## Sr2Cd3O5 (space group Immm)
DFT (r2SCAN) results
formation energy: -1.83 eV atom⁻¹

## Cu2Sc2SO3 (space group Cm)
DFT (r2SCAN) results
formation energy: -2.25 eV atom⁻¹

## PtAuSn4 (space group P4/mmm)
DFT (r2SCAN) results
formation energy: -0.22 eV atom⁻¹

## SrIrGe2 (space group R-3m)
r2SCAN+rVV10 results
remark: doubtful: it includes the strain energy of another functional's geometry
formation energy: -0.60 eV atom⁻¹